Simulation summary

Zn3In2Te6 (R3), electrons
functional: r²SCAN+SOC
highest power factor over relaxation time (with a coefficient of at least 100 microvolt per K, 300 K): 1.5 ×10¹⁰ W/(m K² s)

ZrIrBi (F-43m), holes
functional: HSE06+SOC
highest power factor over relaxation time (with a coefficient of at least 100 microvolt per K, 300 K): 6.6 ×10¹⁰ W/(m K² s)
highest power factor over relaxation time (with a coefficient of at least 100 microvolt per K, 600 K): 27 ×10¹⁰ W/(m K² s)

Mg6PdO8 (Fm-3m), electrons
functional: HSE06+SOC
highest power factor over relaxation time (300 K): 11 ×10¹⁰ W/(m K² s)
highest power factor over relaxation time (600 K): 27 ×10¹⁰ W/(m K² s)
highest power factor over relaxation time (900 K): 41 ×10¹⁰ W/(m K² s)

uranic oxide (Pm3̄m), p-type carriers
functional: r²SCAN+SOC
remark: The undoped crystal's own electrons and holes change the coefficient by 10 μV/K or more up to 10¹⁸ per cm³ at 900 K, and the second set's often at heavier doping and lower temperature too. Those values hang on the gap, and on giving electrons and holes the same relaxation time. r2SCAN usually makes a gap too narrow. HSE06 gives these bands a gap of 2.39 eV
highest power factor over relaxation time (300 K): 7.4 ×10¹⁰ W/(m K² s)
highest power factor over relaxation time (600 K): 20 ×10¹⁰ W/(m K² s)
highest power factor over relaxation time (900 K): 36 ×10¹⁰ W/(m K² s)

monoclinic dimagnesium nickel tetrahydride, electrons as charge carriers
functional: HSE06+SOC
highest power factor over relaxation time (300 K): 13 ×10¹⁰ W/(m K² s)
highest power factor over relaxation time (600 K): 31 ×10¹⁰ W/(m K² s)
highest power factor over relaxation time (900 K): 60 ×10¹⁰ W/(m K² s)

InSbSe₄ (P2/m), electrons as charge carriers
functional: HSE06+SOC
highest power factor over relaxation time (with a coefficient of at least 100 microvolt per K, 900 K): 18 ×10¹⁰ W/(m K² s)

V₂SrO₂F₈ (C2/m), electrons as charge carriers
functional: r²SCAN+SOC
remark: The electrons are so heavy that they may hop rather than move in bands, which the calculation assumes
highest power factor over relaxation time (300 K): 5.7 ×10¹⁰ W/(m K² s)
highest power factor over relaxation time (600 K): 4.2 ×10¹⁰ W/(m K² s)
highest power factor over relaxation time (900 K): 3.0 ×10¹⁰ W/(m K² s)

lithium hexahydridoplatinate(IV) (Fm3̄m), electrons as charge carriers
functional: r²SCAN+SOC
highest power factor over relaxation time (300 K): 8.4 ×10¹⁰ W/(m K² s)
highest power factor over relaxation time (600 K): 24 ×10¹⁰ W/(m K² s)
highest power factor over relaxation time (900 K): 42 ×10¹⁰ W/(m K² s)

RuPSe (P21/c), holes
functional: r²SCAN+SOC
remark: The undoped crystal's own electrons and holes change the coefficient by 10 μV/K or more up to 10¹⁹ per cm³ at 600 K and up to 10²⁰ at 900 K, and the second set's often at heavier doping and lower temperature too. Those values hang on the gap, and on giving electrons and holes the same relaxation time. r2SCAN usually makes a gap too narrow. HSE06 gives these bands a gap of 0.81 eV
highest power factor over relaxation time (with a coefficient of at least 100 microvolt per K, 600 K): 14 ×10¹⁰ W/(m K² s)

CuDyOSe (P4/nmm), electrons as charge carriers
functional: r²SCAN+SOC
highest power factor over relaxation time (300 K): 2.1 ×10¹⁰ W/(m K² s)
highest power factor over relaxation time (600 K): 11 ×10¹⁰ W/(m K² s)
highest power factor over relaxation time (900 K): 33 ×10¹⁰ W/(m K² s)

Zn2Ni3O8 (C2/m), electrons
functional: HSE06+SOC
highest power factor over relaxation time (300 K): 21 ×10¹⁰ W/(m K² s)
highest power factor over relaxation time (600 K): 44 ×10¹⁰ W/(m K² s)
highest power factor over relaxation time (900 K): 54 ×10¹⁰ W/(m K² s)

fluorite-type barium dichloride, electrons as charge carriers
functional: r²SCAN+SOC
highest power factor over relaxation time (300 K): 12 ×10¹⁰ W/(m K² s)
highest power factor over relaxation time (600 K): 31 ×10¹⁰ W/(m K² s)
highest power factor over relaxation time (900 K): 48 ×10¹⁰ W/(m K² s)

calcium D-gluconate (C2), p-type carriers
functional: r²SCAN+SOC
remark: The holes are so heavy that they may hop rather than move in bands, which the calculation assumes
highest power factor over relaxation time (300 K): 5.7 ×10¹⁰ W/(m K² s)
highest power factor over relaxation time (600 K): 8.5 ×10¹⁰ W/(m K² s)
highest power factor over relaxation time (900 K): 12 ×10¹⁰ W/(m K² s)

Rb₃BAs₂ (C2/c), electrons as charge carriers
functional: HSE06+SOC
highest power factor over relaxation time (with a coefficient of at least 100 microvolt per K, 300 K): 3.9 ×10¹⁰ W/(m K² s)

β-lithium beryllium silicate, p-type carriers
functional: HSE06+SOC
highest power factor over relaxation time (300 K): 12 ×10¹⁰ W/(m K² s)
highest power factor over relaxation time (600 K): 23 ×10¹⁰ W/(m K² s)
highest power factor over relaxation time (900 K): 25 ×10¹⁰ W/(m K² s)

AgAsSe₂ (R3̄m), electrons as charge carriers
functional: HSE06+SOC
highest power factor over relaxation time (300 K): 25 ×10¹⁰ W/(m K² s)
highest power factor over relaxation time (600 K): 81 ×10¹⁰ W/(m K² s)
highest power factor over relaxation time (900 K): 150 ×10¹⁰ W/(m K² s)

Al₂GeTe₄ (I4̄), p-type carriers
functional: r²SCAN+SOC
remark: The undoped crystal's own electrons and holes change the coefficient by 10 μV/K or more up to 10¹⁸ per cm³ at 600 K and up to 10¹⁹ at 900 K, and the second set's often at heavier doping and lower temperature too. Those values hang on the gap, and on giving electrons and holes the same relaxation time. r2SCAN usually makes a gap too narrow. HSE06 gives these bands a gap of 0.88 eV
highest power factor over relaxation time (300 K): 19 ×10¹⁰ W/(m K² s)
highest power factor over relaxation time (600 K): 38 ×10¹⁰ W/(m K² s)
highest power factor over relaxation time (900 K): 52 ×10¹⁰ W/(m K² s)

GeAsP (P2₁), p-type carriers
functional: r²SCAN+SOC
remark: The undoped crystal's own electrons and holes change the coefficient by 10 μV/K or more up to 10¹⁸ per cm³ at 900 K, and the second set's often at heavier doping and lower temperature too. Those values hang on the gap, and on giving electrons and holes the same relaxation time. r2SCAN usually makes a gap too narrow. HSE06 gives these bands a gap of 1.42 eV
highest power factor over relaxation time (300 K): 20 ×10¹⁰ W/(m K² s)
highest power factor over relaxation time (600 K): 52 ×10¹⁰ W/(m K² s)
highest power factor over relaxation time (900 K): 87 ×10¹⁰ W/(m K² s)

ZnCu₂Sr₂O₂S₂ (I4/mmm), p-type carriers
functional: r²SCAN+SOC
highest power factor over relaxation time (300 K): 7.0 ×10¹⁰ W/(m K² s)
highest power factor over relaxation time (600 K): 20 ×10¹⁰ W/(m K² s)
highest power factor over relaxation time (900 K): 36 ×10¹⁰ W/(m K² s)

lithium bitartrate (P2₁), p-type carriers
functional: HSE06+SOC
remark: The holes are so heavy that they may hop rather than move in bands, which the calculation assumes
highest power factor over relaxation time (300 K): 19 ×10¹⁰ W/(m K² s)
highest power factor over relaxation time (600 K): 19 ×10¹⁰ W/(m K² s)
highest power factor over relaxation time (900 K): 16 ×10¹⁰ W/(m K² s)

Sr₂Ge₃O₈ (C2/m), p-type carriers
functional: HSE06+SOC
highest power factor over relaxation time (300 K): 19 ×10¹⁰ W/(m K² s)
highest power factor over relaxation time (600 K): 23 ×10¹⁰ W/(m K² s)
highest power factor over relaxation time (900 K): 24 ×10¹⁰ W/(m K² s)

BiCa₂Ba₂PO (I4mm), electrons as charge carriers
functional: r²SCAN+SOC
remark: The undoped crystal's own electrons and holes change the coefficient by 10 μV/K or more up to 10¹⁸ per cm³ at 300 K, up to 10¹⁹ at 600 K and up to 10¹⁹ at 900 K, and the second set's often at heavier doping and lower temperature too. Those values hang on the gap, and on giving electrons and holes the same relaxation time. r2SCAN usually makes a gap too narrow. HSE06 gives these bands a gap of 0.37 eV
highest power factor over relaxation time (300 K): 2.5 ×10¹⁰ W/(m K² s)
highest power factor over relaxation time (600 K): 7.0 ×10¹⁰ W/(m K² s)
highest power factor over relaxation time (900 K): 12 ×10¹⁰ W/(m K² s)

Ca3SiO5 (P63mc), holes
functional: r²SCAN+SOC
highest power factor over relaxation time (300 K): 20 ×10¹⁰ W/(m K² s)
highest power factor over relaxation time (600 K): 28 ×10¹⁰ W/(m K² s)
highest power factor over relaxation time (900 K): 33 ×10¹⁰ W/(m K² s)

In₅S₅Br (Pmn2₁), p-type carriers
functional: r²SCAN+SOC
highest power factor over relaxation time (300 K): 5.7 ×10¹⁰ W/(m K² s)
highest power factor over relaxation time (600 K): 12 ×10¹⁰ W/(m K² s)
highest power factor over relaxation time (900 K): 17 ×10¹⁰ W/(m K² s)